Simulation summary

ordered Hf0.5Zr0.5O2 (Pc), complex of a F substitutional on O and a W substitutional on Hf, polar orthorhombic phase, Hf and Zr in alternate (001) planes, charge -1, spin 1, on the O site with 2 Hf and 1 Zr at a mean 2.11 Å, about C1 symmetry, nucleus: W with 5 O at 2.05 to 2.25 Å, 1 F at 2.32 Å and 1 Zr at 2.81 Å, part of the defect and with the most spin
functional: HSE06
remark: transition-metal guests' couplings missed their lab check; much of the isotropic part may be the PAW potential's error; the PAW potential made test molecules' isotropic parts too large; the orbital term is left out, and may be large; the isotropic part lacks core polarization; in a test radical the isotropic part was over 25% off the all-electron value
¹⁸³W hyperfine tensor principal value of smallest magnitude: -136 MHz
¹⁸³W A-tensor principal component with the second-largest absolute value: -155 MHz
A(¹⁸³W) principal value (largest in magnitude): -163 MHz

ZB GaAs, W substitutional on Ga, charge 0, spin 1/2, about D2d symmetry, nucleus: W with 4 As at 2.45 Å, part of the defect and with the most spin
functional: HSE06
remark: transition-metal guests' couplings missed their lab check; the ground state is unsure; much of the isotropic part may be the PAW potential's error; the PAW potential made test molecules' isotropic parts too large; the orbital term is left out, and may be large; the isotropic part lacks core polarization; in a test radical the isotropic part was over 25% off the all-electron value
¹⁸³W hyperfine tensor principal value of smallest magnitude: -9.67 MHz
¹⁸³W A-tensor principal component with the second-largest absolute value: -72.2 MHz
A(¹⁸³W) principal value (largest in magnitude): -72.2 MHz

cubic diamond (C), W at a substitutional site, charge -1, spin 1/2, about D2d symmetry, nucleus: W with 12 C at 1.86 to 2.60 Å, part of the defect and with the most spin
functional: HSE06
remark: transition-metal guests' couplings missed their lab check; much of the isotropic part may be the PAW potential's error; the PAW potential made test molecules' isotropic parts too large; the orbital term is left out, and may be large; the isotropic part lacks core polarization; in a test radical the isotropic part was over 25% off the all-electron value
¹⁸³W hyperfine tensor principal value of smallest magnitude: -36.2 MHz
¹⁸³W A-tensor principal component with the second-largest absolute value: -103 MHz
A(¹⁸³W) principal value (largest in magnitude): -103 MHz